crystal & space group & case & theory & E$_g$ (r2SCAN starting point of G0W0) [eV] \\
\hline
BaCrTeO$_6$ & #5 & start: r²SCAN & DFT (r2SCAN) & 0.94 \\
NiO & Fm-3m & start: r²SCAN & DFT (r2SCAN) & 2.32 \\
magnesium vanadium oxide MgVO$_3$ & #63 & start: r²SCAN & DFT (r2SCAN) & 1.94 \\
zinc manganese iron oxide ZnMnFe$_4$O$_8$ & #216 & start: r²SCAN & DFT (r2SCAN) & 0.49 \\
orthorhombic chromium orthovanadate & #63 & start: r²SCAN & DFT (r2SCAN) & 2.10 \\
chromium vanadium oxide CrVO$_3$ & #161 & start: r²SCAN & DFT (r2SCAN) & 0.90 \\
nickel tin fluoride NiSnF$_4$ & #2 & start: r²SCAN & DFT (r2SCAN) & 2.82 \\
manganese oxide Mn$_5$O$_8$ & #12 & start: r²SCAN & DFT (r2SCAN) & 0.82 \\
scandium vanadium oxide ScVO$_3$ & #62 & start: r²SCAN & DFT (r2SCAN) & 0.25 \\
AgCrO4 & P-1 & start: r²SCAN & DFT (r2SCAN) & 0.61 \\
rubidium sodium manganese fluoride Rb$_2$NaMnF$_6$ & #139 & start: r²SCAN & DFT (r2SCAN) & 1.07 \\
KMg2FeAlSi3O12 & P1 & start: r²SCAN & DFT (r2SCAN) & 1.81 \\